First-principles data

crystal  space group  theory  result  experiment
Na₂HgSn  P6₃/mmc  r2SCAN  crystallographic density Dx 5.58 g/cm^3; ΔE vs. competing phases -27 meV atom⁻¹; cohesion energy 1.76 eV/atom; density of states at the Fermi level 0.08 per eV per atom  -
Mn₂FeCl₆  Pbcn  r2SCAN+U  calculated Eg 2.87 eV  -
MgHf₃OsRh₃  P4/nmm  PBE  volume per atom 16.9 Å³ per atom  -
SiO₂  P4̄m2  HSE06  calculated Eg 7.33 eV  SiO2 (phase not stated): band gap = 9.0 eV (300 K)
MoMnOsGa  I4̄m2  r2SCAN  bulk modulus 214 GPa  -
AuVO4  C2/c  r2SCAN  total magnetic moment per atom 0.00 μ_B/atom  -
Li₂Mn₃V₂Cl₁₂  C2/m  PBE  volume per atom 21.0 Å³ per atom  -
LaNiSn₂  Cmcm  r2SCAN  shear modulus 39 GPa; elastic modulus (E) 101 GPa  -
CaAgSb  Pnma  HSE06  calculated lowest direct bandgap 0.84 eV  -
FrAgAt₂  P4/nmm  r2SCAN  total magnetic moment per atom 0.00 μ_B/atom  -
CdSb2O6  P-31m  G0W0 with the Bethe-Salpeter equation (from r2SCAN)  lowest zero-momentum exciton energy EX (G0W0/BSE) 4.13 eV; calculated exciton binding energy included in the optical gap 0.27 eV  -
CoHf(BO₃)₂  R3̄  r2SCAN+U  total magnetic moment per atom 0.00 μ_B/atom  -
NiCrO(AsO₄)  C2/c  r2SCAN+U  crystallographic density Dx 4.80 g/cm^3  -
V₂Be₃Si  R3̄m  r2SCAN  total magnetic moment per atom 0.00 μ_B/atom  -
GeF₂  Pnma  r2SCAN+rVV10  crystallographic density Dx 4.09 g/cm^3; ΔE vs. competing phases 50 meV atom⁻¹; cohesion energy 4.12 eV/atom  GeF2 (P212121): cohesive energy = 4.19 eV per atom (heats of formation); GeF2 (orthorhombic, P212121): density = 3.64 g/cm³ (298 K)
PbC₆ClF  P1  r2SCAN+rVV10  bulk modulus 81 GPa  -
Mg2RhGa  F-43m  r2SCAN  crystallographic density Dx 5.86 g/cm^3; cohesion energy 3.30 eV/atom; density of states at the Fermi level 0.39 per eV per atom  -
Sn₂SeBr₂  R3̄m  r2SCAN+rVV10  heat of formation -0.63 eV/atom  -
Y₃AuO₆  P1̄  HSE06  calculated Eg 3.60 eV  -
V3O7  P-1  r2SCAN+U  volume per atom 11.5 Å³ per atom  -
K₂RuTaO₆  Fm3̄m  HSE06  calculated lowest direct bandgap 1.29 eV; crystallographic density Dx 6.27 g/cm^3  -
HgZnSiTe₄  I4̄  r2SCAN  crystallographic density Dx 6.07 g/cm^3; ΔE vs. competing phases 6 meV atom⁻¹; cohesion energy 2.50 eV/atom  -
double perovskite Ba₂ScNbO₆  Fm3̄m  r2SCANh  total magnetic moment per atom 0.00 μ_B/atom  -
CsCdSbSe3  Ama2  r2SCAN  crystallographic density Dx 4.91 g/cm^3; ΔE vs. competing phases 34 meV atom⁻¹  -